{"formula": "Ruddlesden-Popper Ca3Hf2O7", "case": "stress-free", "xc": "DFT (PBEsol)", "remark": "not checked against measurements", "energy relative to 2 perovskite CaHfO3 + 1 rock-salt CaO [meV per formula unit]": 211.3}